First-principles data

## orthorhombic Cu6AlGa (Pmm2, no. 25)
optB88-vdW results
enthalpy of formation: -0.14 eV/atom

## Ba2CaWS6 (I4/m)
r2SCAN meta-GGA results
remark: doubtful: it includes the strain energy of another functional's geometry
enthalpy of formation: -1.62 eV/atom

## monoclinic PtNi3Ge4 (P21/m, no. 11)
r2SCAN meta-GGA results
remark: doubtful: it includes the strain energy of another functional's geometry
enthalpy of formation: -0.32 eV/atom

## rhombohedral Dy2Fe15Co2 (R-3m, no. 166)
GGA-PBE results
enthalpy of formation: -0.01 eV/atom

## orthorhombic TiMo2TaS8 (Pmm2, no. 25)
r2SCAN meta-GGA results
remark: doubtful: it includes the strain energy of another functional's geometry
enthalpy of formation: -1.08 eV/atom

## trigonal Ta2NbC3 (P-3m1, no. 164)
GGA-PBEsol results
remark: doubtful: it includes the strain energy of another functional's geometry
enthalpy of formation: -0.67 eV/atom

## orthorhombic SrPbAsI (Pmm2, no. 25)
revPBE results
remark: doubtful: it includes the strain energy of another functional's geometry
enthalpy of formation: -0.71 eV/atom

## tetragonal Co6Zn2BN (P4/mmm, no. 123)
GGA-PBE results
enthalpy of formation: -0.05 eV/atom